r2SCAN+D3(BJ) predicts that a cadmium-on-gallium substitution (site 2 of 2) in GaSH (P1, triclinic) (1 in 8) has an a of 3.647 angstrom, a cell length b of 3.647 angstrom, a unit cell dimension c of 10.00 angstrom, an average bond length at the dopant site (4 nearest neighbors) of 2.518 angstrom and a relative change in volume per atom of 2.317 %.

DFT-PBEsol predicts that a platinum-on-phosphorus substitution in CuPN2 (I-42d, tetragonal) (1 in 8) has a total spin magnetic moment of the cell of 1.016 Bohr magnetons and a maximum local spin moment of 0.234 Bohr magnetons.

DFT-HSE06 predicts that a neutral Zr vacancy in ZrIr2Cu (P4/mmm) (32-atom cell) has a D(E) averaged from about 0.4 eV below to about 0.4 eV above EF of 0.626 states/eV per atom.

DFT-PBEsol predicts that a fluorine-on-oxygen substitution (site 1 of 2) in CaNi4O8 (R-3m, rhombohedral) (1 in 16) has an energy of substitution of -1.02 eV.

DFT-r2SCAN gives a neutral iridium antisite on the indium site in IrZnIn2 (P63/mmc, hexagonal) (32-atom cell) a D(E) averaged from about 0.4 eV below to about 0.4 eV above EF of 0.318 states/eV per atom.

TM gives a neutral sulfur monovacancy (site 1 of 3) in a sheet of AgP2VS6 (20-atom cell) (remark: not the ground state) a D(E) averaged from about 0.4 eV below to about 0.4 eV above EF of 0.225 states/eV per atom, a spin polarization around the Fermi energy of 43.28 %, a total spin magnetic moment of the cell of 3.992 Bohr magnetons and a maximum local spin moment of 1.773 Bohr magnetons.

HISS gives a sheet of germanium diiodide (R-3m, rhombohedral) (3 layers) an E_vac − E_CBM of 3.55 eV.

DFT-HSE06 gives a (110)-oriented WMn2Ga surface (P4/mmm, tetragonal) (4.2 Å film) (remark: doubtful: it includes the strain energy of another functional's geometry) a surface energy per unit area of 1.50 J m⁻².

PET-OMat-S (machine-learned potential) predicts that a neutral bismuth antisite on the iodine site in PrBi2O4I (P4/mmm, tetragonal) (32-atom cell, from the pure elements) has a formation energy E_f of 3.08 eV.

r2SCAN+D4 gives Cd5S4Se (R-3m) an average volume per atom of 20.5 Å³/atom.

PET-OMat-S (machine-learned potential) predicts that a neutral lanthanum monovacancy (next to 1 Ge, 3 Se and 2 Si) in La6SiGe2Se3 (C2/m, monoclinic) (36-atom cell, from the pure elements) has a formation energy E_f of 4.63 eV.

DFT-PBEsol predicts that a beryllium-on-iron substitution (next to 4 Fe and 4 Ge) in D03 Fe3Ge (1 in 24) has a D(E) averaged from about 0.4 eV below to about 0.4 eV above EF of 0.887 states/eV per atom, a spin polarization around the Fermi energy of 7.85 %, a total spin magnetic moment of the cell of 37.09 Bohr magnetons and a maximum local spin moment of 2.554 Bohr magnetons.

DFT-HSE06 predicts that a (110) film of Au2AgZn (about 10 Å thick, with In for the outermost Ag) has a calculated E_gap of 0.00 eV.

DFT-PBEsol predicts that SrEuMg2Bi4 (Cmcm, orthorhombic) has a bulk modulus K of 36 GPa.

HSEsol predicts that a (010)-oriented SrAgCrTe3 surface (P21/m, monoclinic) (8.4 Å film) has an IP of 5.00 eV.

EV93 predicts that a (010)-oriented FeAsSe surface (P21/c, monoclinic) (8.7 Å film) has a WF of 4.21 eV.

DFT-HSE06 gives the (001) surface of YNi2Zn (Pmma) (19.6 Å film) a D(E) averaged from about 0.2 eV below to about 0.2 eV above EF of 0.456 states/eV per atom.

TM predicts that a (11-20)-oriented InSnBi surface (P3m1, trigonal) (6.8 Å film) (remark: doubtful: it includes the strain energy of another functional's geometry) has a surface energy per unit area of 0.44 J m⁻².

DFT-r2SCAN gives quadruple perovskite CaCu3Mn4O12 a maximum local spin moment of 2.711 Bohr magnetons.

DFT-HSE06 predicts that the (101) surface of PtNi5 (P4/mmm) (12.5 Å film) (remark: doubtful: it includes the strain energy of another functional's geometry) has a surface energy per unit area of 1.22 J m⁻².

DFT-PBEsol gives a neutral Sc vacancy (15-fold site) in Sc3PtC (Imma) (30-atom cell) a D(E) averaged from about 0.4 eV below to about 0.4 eV above EF of 0.758 states/eV per atom.

DFT-r2SCAN gives a neutral aluminum antisite on the platinum site in Mn2CoPtNi2Al2 (P-4m2, tetragonal) (32-atom cell) a D(E) averaged from about 0.4 eV below to about 0.4 eV above EF of 0.383 states/eV per atom, a spin polarization around the Fermi energy of -2.09 %, a total spin magnetic moment of the cell of 36.9 Bohr magnetons and a maximum local spin moment of 3.575 Bohr magnetons.

HISS gives CrNi5 (P-62m) a net magnetic moment μ of 1.24 μB per atom.

DFT-r2SCAN gives a neutral strontium monovacancy in Sr2ScSbO6 (I4/m, tetragonal) (30-atom cell, from the pure elements) a formation energy E_f of 10.03 eV.

r2SCAN+SOC gives a neutral copper monovacancy in Au5Ag2Cu (C2/m, monoclinic) (32-atom cell) a D(E) averaged from about 0.4 eV below to about 0.4 eV above EF of 0.278 states/eV per atom.

DFT-r2SCAN predicts that Rb2ZrCl4Br2 (I4/m, tetragonal) (remark: doubtful) has a directionally averaged hole effective mass (harmonic mean) of 1.899 m_0.

r2SCAN+D3(BJ) predicts that a (100)-oriented Cs2CdGeTe4 surface (I-42m, tetragonal) (4.5 Å film) has an IP of 5.22 eV.

DFT-PBEsol predicts that a gadolinium-on-titanium substitution (6-fold site) in Ti3C2Si (P63/mmc, hexagonal) (1 in 24) has a D(E) averaged from about 0.4 eV below to about 0.4 eV above EF of 0.301 states/eV per atom, a spin polarization around the Fermi energy of -0.79 %, a total spin magnetic moment of the cell of 6.852 Bohr magnetons and a maximum local spin moment of 6.765 Bohr magnetons.

SCAN+rVV10 predicts that the (001) surface of YIrGa (Pnma) (3.8 Å film) has a WF of 2.82 eV.

SevenNet-0 (machine-learned potential) predicts that La2AgAs2S (C2/m, monoclinic) has a ΘD (elastic) of 203.6 K.

DFT (LDA) gives a (100)-oriented scandium nickel borocarbide surface (I4/mmm, tetragonal) (8.4 Å film) a D(E) averaged from about 0.2 eV below to about 0.2 eV above EF of 0.577 states/eV per atom.

DFT-HSE06 gives a tantalum-on-ruthenium substitution in Ru2Al3 (I4/mmm, tetragonal) (1 in 10) a D(E) averaged from about 0.4 eV below to about 0.4 eV above EF of 0.186 states/eV per atom.